{"compound": "SrCuAs", "space_group": "P63/mmc", "system": "temperature: 300, doping: 20", "method": "r2SCAN with spin-orbit coupling", "conductivity mass with 10²⁰ electrons per cm³ at 300 K [mₑ]": 0.71, "peak power factor with electrons at 300 K for 10 fs [μW/(cm K²)]": 15.6, "peak power factor with electrons at 300 K for 10 fs along the best axis [μW/(cm K²)]": 20.0, "conductivity mass with 10²⁰ holes per cm³ at 300 K [mₑ]": 0.27, "peak power factor with holes at 300 K for 10 fs [μW/(cm K²)]": 4.7, "peak power factor with holes at 300 K for 10 fs along the best axis [μW/(cm K²)]": 6.6}
{"compound": "ZnGaSbTe", "space_group": "P3m1", "system": "temperature: 300, doping: 20", "method": "r2SCAN with spin-orbit coupling", "conductivity mass with 10²⁰ electrons per cm³ at 300 K [mₑ]": 0.22, "peak power factor with electrons at 300 K for 10 fs [μW/(cm K²)]": 2.6, "peak power factor with electrons at 300 K for 10 fs along the best axis [μW/(cm K²)]": 5.7, "conductivity mass with 10²⁰ holes per cm³ at 300 K [mₑ]": 0.69, "peak power factor with holes at 300 K for 10 fs [μW/(cm K²)]": 2.0, "peak power factor with holes at 300 K for 10 fs along the best axis [μW/(cm K²)]": 2.9}
{"compound": "CsInBiSb", "space_group": "C2/m", "system": "temperature: 300, doping: 20", "method": "r2SCAN with spin-orbit coupling", "conductivity mass with 10²⁰ electrons per cm³ at 300 K [mₑ]": 0.32, "peak power factor with electrons at 300 K for 10 fs [μW/(cm K²)]": 12.2, "peak power factor with electrons at 300 K for 10 fs along the best axis [μW/(cm K²)]": 34.3, "conductivity mass with 10²⁰ holes per cm³ at 300 K [mₑ]": 0.70, "peak power factor with holes at 300 K for 10 fs [μW/(cm K²)]": 4.8, "peak power factor with holes at 300 K for 10 fs along the best axis [μW/(cm K²)]": 12.1}